Within PBEsol, Be-substituted wurtzite SrO (1 Be replacing Sr, 16 formula units) (vanishing stress tensor) (remark: not checked against measurements; the wurtzite cell's phonons weren't tested) is found to have an energy above the rock-salt phase of 135.4 meV per formula unit.
Be on Si's site in 4H-SiC (P63mc) (4H polytype, charge -1, spin 1/2, on the hexagonal site of Si, about Cs symmetry, nucleus: Be with 3 C at 1.82 to 1.83 Å, part of the defect, 2.29 Å from the atom with the most spin) was studied in r²SCAN on HSE06 geometries, where its isotropic ⁹Be HFCC a_iso equals 3.35 MHz, its dipolar hyperfine coupling constant T of ⁹Be (A∥ = a_iso + 2T) equals -1.30 MHz, its CQ(⁹Be) equals 1.63 MHz and its net spin within the atom's Voronoi cell equals 0.047 electrons.
Within transition-state theory on r²SCAN+rVV10, the etch step *CoCl + *Cl → CoCl2(g) (the Co is an adatom, and takes Cl from the terrace) on Co(0001) + 4.8 Cl nm⁻² (terrace) (simulation cell with a 0.84 nm² cross-section parallel to the surface) (remark: not checked against measurements; a lower path may exist; the products lie above the transition state; the saddle may be that of another motion) is found to have a decimal logarithm of the rate constant for surmounting the barrier (s⁻¹) at T = 25 °C of 8.4, a decimal logarithm of the rate constant for surmounting the barrier (s⁻¹) at T = 250 °C of 10.3 and a decimal logarithm of the rate constant for surmounting the barrier (s⁻¹) at T = 600 °C of 11.2.
Si on Hf's site next to Ti on Hf's site in monoclinic HfO2 (P21/c) (charge -1, spin 1/2, about C1 symmetry, nucleus: O with 1 Si at 1.65 Å, 1 Ti at 2.02 Å and 1 Hf at 2.08 Å, 2.02 Å from the atom with the most spin) was studied in PBEsol on HSE06 geometries, where its ¹⁷O Fermi contact term equals 3.46 MHz, its anisotropic part b of the ¹⁷O hyperfine interaction (A∥ = a_iso + 2b) equals -0.98 MHz, its e²qQ/h for ¹⁷O equals 1.80 MHz and its net spin within the atom's Voronoi cell equals 0.008 electrons.
Within HISS, H_i in theta-Al2O3 (total magnetization (μB): 1 for q = 0, 0 for q = -1) (remark: one charge is never the lowest (negative U)) is found to have a mass-weighted displacement ΔQ between charge states 0 and -1 of 1.73 amu^½ Å and a maximum atomic displacement between charge states 0 and -1 of 0.38 Å.
SiH3OCH3 + BH3 → SiH4 + BH2OCH3 (gas-phase ligand exchange) was studied in PBE0-D3(BJ)//ωB97X-D3(BJ) (remark: not checked against measurements), where its heat of reaction ΔH at 298 K equals -77.5 kJ mol⁻¹.
Within HSE06, a Ga atom (bonded to 3 O at 1.79 to 1.83 Å and 1 F at 1.93 Å; bonded to the added F; 0.6 Å into the amorphous InGaZnO4 from the interface) at an O vacancy with added 2 F (charge 0; 2.4 Å into the amorphous Al2O3 from the interface) in a stack of all-amorphous Al2O3-on-InGaZnO4 stack (remark: one small model of the interface) is found to have a ground-state IAO charge of Ga of 1.16 e.
gaseous TiF4(NCMe) (name: (acetonitrile)tetrafluorotitanium) was studied in binary-encounter-Bethe (BEB) theory on G0W0 levels//ωB97X-D3(BJ) (remark: not checked against measurements), where its total ionisation cross section σ_ion for 200 eV electrons equals 12.4 Å², its total ionisation cross section σ_ion for 500 eV electrons equals 7.99 Å² and its total ionisation cross section σ_ion for 1000 eV electrons equals 5.03 Å².
The etch step (*N)2(*NH)Si(NH2) + HF(g) + NH3(g) → (*N)2(*NH)SiF + NH3(g) + NH3(g) (HF replacing NH2, with NH3 as the proton's relay) on amorphous Si3N4 with 4.3 NH2 and 4.3 NH per nm² (at the Si that starts bonded to N at 1.71, N at 1.71, N at 1.81 and N at 1.85 Å, whose 1.71 Å bond breaks, 1.16 nm² cell) was studied in transition-state theory on rev-vdW-DF2//r²SCAN+rVV10 (remark: r2SCAN+rVV10 missed its lab check on barriers; a proton is already shared or passed in the adsorbed state; its edge-sharing tetrahedra may be unusually reactive; one patch of a glass that a learned potential made; one site of one small amorphous model; the surface is metastable, as it has a lower form), where its log10 of the rate constant in s⁻¹ for reaction from the adsorbed state at 25 °C equals -6.0, its log10 of the rate constant in s⁻¹ for reaction from the adsorbed state at 250 °C equals 2.4 and its log10 of the rate constant in s⁻¹ for reaction from the adsorbed state at 600 °C equals 7.0.
The band of the Zr-O stretch of O bonded to Hf and Zr (mixed with the symmetric Hf-O stretch of O bonded to Hf and Zr; the higher in wavenumber of 2 such; one mode per cell) at the reacting site after the step O-H* + O-HfCl3* → (O)2HfCl2* + HCl (earlier: HfCl4 binds at O-H and loses Cl as HCl) on hydroxylated monoclinic ZrO2(-111), with 4.5 bridging OH per nm² (1.3 nm² cell) was studied in PBEsol (remark: the product may have lower forms), where its mean length of the bonds involved in the stretch equals 1.936 Å.
An unsupported (111) film with a thickness of 1.73 nm, made of AuAl2 intermetallic (Fm-3m) (atomic layers: 15, termination: Al on Au (both faces), unrelaxed first interlayer spacing: 0.87 Å, temperature: 300 K, current direction: [1-21]) was studied in r2SCAN (remark: not checked against measurements), where its ballistic electrical conductance per unit transverse length equals 13.9 G₀/nm, its ballistic Landauer conductance per cross-sectional area G/A equals 0.623 ×10¹⁵ S/m², its ballistic conductance per unit area relative to bulk equals 0.842 and its (σ/τ)/(σ/τ)_bulk at equal constant τ equals 0.692.
Within HSE06, the N_O-V_In associate in bixbyite In2O3 (Ia-3) (charge 0, spin 1, on the In site with 6 O at a mean 2.19 Å, about C1 symmetry, nucleus: In with 5 O at 2.13 to 2.17 Å and 1 N at 2.50 Å, 2.5 Å from the atom with the most spin) (remark: the isotropic part lacks core polarization) is found to have an indium-115 isotropic HFC constant of 71.9 MHz and an axial component of the ¹¹⁵In hyperfine tensor, (A∥ − a_iso)/2 of 9.70 MHz.
Within HSE06, Ge on Si's site next to interstitial N in diamond cubic Si (Fd-3m) (net spin 1 μB at charge 0 and 0 μB at charge -1, in a metastable form at charge 0) is found to have a (0/-1) defect level above the top of the valence band of 0.35 eV and a (0/-1) defect level below the bottom of the conduction band of 0.79 eV.
Within r2SCAN, interstitial O in amorphous In-Zn oxide (In:Zn = 1:3) (at a site where it rests at charge 0 as a peroxide ion, with O bonded to Zn at 1.98 Å, Zn at 2.04 Å, Zn at 2.42 Å, and O bonded to Zn at 1.98 Å, Zn at 2.04 Å) (remark: a learned potential made the glass; not checked against measurements, and a related check on crystals missed; a single hole may be bound too weakly; one site in one model; includes a lasting rearrangement of the glass) is found to have an effective Hubbard correlation energy U of the defect of -0.45 eV.
Within RPBE//r²SCAN+rVV10, the reaction SnH2* + 2 F* → Sn vacancy + SnH2F2(g) at a top Sn atom (originally bonded to 6 F) on SnF4(001) (1.65 nm² cell) (remark: not checked against measurements; a state may be metastable) is found to have an etch product desorption energy of 1.66 eV.
Within PBEsol on HSE06 geometries, Ag on Zn's site next to Li on Zn's site in wurtzite ZnO (P63mc) (charge 0, spin 1, about Cs symmetry, nucleus: Ag with 4 O at 2.10 to 2.12 Å, part of the defect and with the most spin) (remark: transition-metal guests' couplings missed their lab check; the orbital term is left out, and may be large) is found to have an a_iso(¹⁰⁷Ag) of 38.8 MHz and an anisotropic ¹⁰⁷Ag hyperfine constant b (A∥ = a + 2b) of -7.81 MHz.
Within ωB97M-V/SMD//B3LYP-D4, the aqueous cleavage of the Ge-O bond of GeF3-OSi(OH)3 (a cluster model of a silicate of Ge) by water (3 further explicit waters, in pure water, associative path) (remark: this method missed its lab check; in ωB97M-V/SMD it lies below a neighboring minimum, so is no barrier from that side) is found to have a relative Gibbs energy of TS4 (hydrogen transfer, 25 °C, separated reactants taken as zero) of -19.1 kJ mol⁻¹.
gaseous BF3 (name: boron trifluoride) was studied in G0W0@ωB97X-D3(BJ)//ωB97X-D3(BJ) (remark: not checked against measurements), where its binding energy of occupied level 5, counted from the highest, with levels of like energy grouped equals 20.1 eV, its binding energy of occupied level 6, counted from the highest, with levels of like energy grouped equals 21.3 eV, its binding energy of occupied level 7, counted from the highest, with levels of like energy grouped equals 38.9 eV and its binding energy of occupied level 8, counted from the highest, with levels of like energy grouped equals 40.0 eV.
An O atom (bonded to 2 In and 1 Ga; 2.63 Å from the defect) at an O vacancy with two H 2.1 and 4.1 Å away (charge +2; as one H on metal and a hydroxyl; the missing O was bonded to 1 In and 2 Ga; the metals nearest to the vacant site are Ga at 2.4 Å, In at 2.5 Å, Ga at 2.6 Å, In at 3.2 Å and In at 3.3 Å) in amorphous In-Ga-Zn oxide (In:Ga:Zn = 3:2:1) was studied in r2SCAN (remark: such values missed their lab check; a learned potential made the glass), where its nuclear quadrupole coupling constant C_Q of ¹⁷O equals 5.38 MHz and its η (EFG) equals 0.36.
Within r²SCAN+rVV10, the reaction CCTBA → CO* + C11H10Co2O5* (dissociative adsorption) on bare W(110) facet (cell cross-section 1.13 nm² parallel to the surface) (remark: this method missed its lab check on barriers; a higher saddle may lie on the way; the saddle may be that of another motion) is found to have an activation barrier relative to the adsorbed state of 3.32 eV, an apparent activation energy (TS relative to the separated reactants) of -5.40 eV and a reverse barrier of 0.64 eV.
RhAl (CsCl prototype), Σ5 (310)[001] symmetric tilt GB, Ta on Al site (Al-site substitution at the site of greatest compression, GB area per solute 0.84 nm²) was studied in r2SCAN (remark: not checked against measurements), where its ΔE_seg from a substitutional site in bulk RhAl (negative = attractive) equals -0.77 eV.
Within RPBE on r²SCAN geometries, the recoil ejection of As from the surface of bare GaAs(110) (kick 50° from the outward normal at a random open azimuth to the As atom, which has 3 As-Ga bonds to the surface and is outermost, 1.35 nm² cell at 0 K) (remark: not checked against measurements) is found to have a frozen-geometry removal energy E_rem of neutral As of 4.94 eV.
Within PBEsol on HSE06 geometries, H_i in zircon-type ZrSiO4 (charge 0, spin 1/2, about C1 symmetry, nucleus: O with 1 Si at 1.61 Å and 2 Zr at 2.21 to 2.22 Å, 2.22 Å from the atom with the most spin) (remark: this charge is never the stable one; the sign means little, as η is near 1) is found to have an e²qQ/h for ¹⁷O of -2.39 MHz.
An O atom (bonded to 1 In, 1 Ga and 1 Zn; 2.73 Å from the defect) at an O vacancy holding one H (charge -1; as H on metal; the missing O was bonded to 1 In, 1 Ga and 2 Zn; nearest metals Zn at 1.6 Å, Zn at 1.8 Å, Ga at 2.2 Å, In at 2.3 Å and Zn at 2.6 Å) in amorphous multicomponent oxide with In, Ga and Zn cations in a mole ratio of 1:3:6 was studied in r2SCAN (remark: not checked against measurements; a learned potential made the glass; it may ionize in a larger cell; metals trap two of the electrons, and in HSE06 such forms are almost never as stable as charge +1; without the cell's charged background, about 0.2 eV higher per unit of positive charge; with the core hole its sign may differ), where its initial-state O 1s binding energy relative to the average for oxygen in the defect-free film equals -0.39 eV and its defect-induced initial-state shift in the O 1s binding energy of the same atom equals -0.06 eV.
the reaction AlH(CH3)2* → AlH(CH3)* + CH3* on Al/Sc-terminated Al3Sc(111) precovered with 2.5 Me-amd per nm² (2.03 nm² cell, Me-amd: N,N'-dimethylacetamidinate) was studied in harmonic transition-state theory on r²SCAN+rVV10//rev-vdW-DF2 (remark: the same calculation in rev-vdW-DF2 missed its lab check on clean surfaces' barriers; the barrier may be too high, as the path starts above the reactants' lowest state; the surface itself rearranges; the layer rearranges into a higher form than its reference, and a lower one may exist), where its log10 k_fwd (s⁻¹) at 200 °C equals -0.1, its log10 k_fwd (s⁻¹) at 300 °C equals 2.1, its log10 k_fwd (s⁻¹) at 400 °C equals 3.5, its log10 of the reverse rate coefficient in s⁻¹ per surface site at 300 °C, for unit coverages of the reacting species equals 4.6 and its log10 of the reactive sticking probability at 300 °C, assuming no blocking by the layer equals -0.2.
one Sc atom dissolved in the fluorosilicate dielectric (SiOF) with 7% F (midgap Fermi level) was studied in PBEsol on r²SCAN geometries (remark: not checked against measurements; the glass is a bond-switching model), where its charge state with the lowest formation energy equals 1 e.
One impact of a neutral 50 eV Ar atom on clean (110)-oriented molybdenum surface (projectile launched 75° from the normal, aimed to miss one top-layer molybdenum atom by 1.83 Å and another by 1.43 Å, 0 K substrate, depths taken from the highest host atom, negative above it) was studied in r²SCAN molecular dynamics (remark: one trajectory, not a mean), where its projectile nearest-neighbour distance after 0.8 fs equals 4.27 Å, its projectile nearest-neighbour distance after 5 fs equals 4.12 Å, its projectile nearest-neighbour distance after 9.2 fs equals 4.06 Å, its projectile nearest-neighbour distance after 13.4 fs equals 3.97 Å, its projectile nearest-neighbour distance after 17.6 fs equals 3.62 Å and its projectile nearest-neighbour distance after 21.8 fs equals 3.37 Å.
Bi_N in Ta2N (tantalum nitride) (P-31m) (most stable of the symmetry-inequivalent sites, chemical-potential limits from the pure elements or the onset of spontaneous vacancies, other compounds neglected) was studied in optB86b-vdW on r²SCAN geometries (remark: not checked against measurements), where its Bi impurity formation energy in the Ta-rich limit, referenced to bulk Bi equals 8.93 eV and its Bi impurity formation energy in the N-rich limit, referenced to bulk Bi equals 12.02 eV.
Within rev-vdW-DF2, an ordered monolayer of the phosphonic acid C6H2F5O3P (R-PO(OH)2 → RPO3H* + ½ H2, R = pentafluorophenyl) on bare RuAl(110) surface (areal density 2.66 nm⁻², 1-molecule supercell) (remark: r2SCAN+rVV10's magnetism here may be an artefact) is found to have a number of adsorbate–surface bonds averaged over the molecules of 2 per molecule and a bond length ⟨r(O_mol–Ru_surf)⟩ of 2.17 Å.
Within RPBE ΔSCF on r²SCAN+rVV10 geometries, a Si atom (bonded to 3 H, and to 3 Ru of the surface) of intact adsorbed SiH2 on Ru(0001), with a full layer of H in fcc hollows (coverage 0.99 per nm²) (remark: not checked against measurements; a bond of the surface opens) is found to have a Si 2p3/2 BE shift from Si with 2 bonded H neighbors in SiH2 vapor (WF of the adsorbate-free surface added) of -3.83 eV.
An O atom (bonded to 1 Ga and 2 Zn; 2.64 Å from the defect) at interstitial H (charge -1; as a hydroxyl; nearest metals Zn at 2.3 Å, Zn at 2.5 Å, Zn at 2.8 Å, Zn at 3.0 Å and Zn at 3.4 Å) in a-GaZnO (Ga:Zn = 1:5) was studied in HSE06 on r²SCAN geometries (remark: such values missed their lab check; a learned potential made the glass; metals trap two of the electrons, and in HSE06 such forms are almost never as stable as charge +1; includes a lasting rearrangement of the glass), where its nuclear quadrupole coupling constant C_Q of ¹⁷O equals 4.06 MHz.
The band of the bend of OH bonded to Si (mixed with the Si-O stretch of OH bonded to Si; the higher in wavenumber of 2 such; one mode per cell) at the reacting site before the step O-H* + O-HfBr3* → (O)2HfBr2* + HBr (earlier: HfBr4 binds at O-H and loses Br as HBr) on amorphous SiO2 with a surface OH density of 4.1 nm⁻² (cell covering 1.5 square nanometres) was studied in PBEsol (remark: not checked against measurements; one small patch, and a learned potential made the glass), where its infrared intensity per cell for polarization perpendicular to the surface equals 6.6 km/mol.